Computed values

Ge₃O₈Sn (Immm, No. 71) (temp. 300 K) was studied in r²SCAN, where its median phonon MFP for thermal transport equals 47 nm, its median heat-carrier speed equals 4.1 km s⁻¹ and its median heat-carrier lifetime equals 10 ps.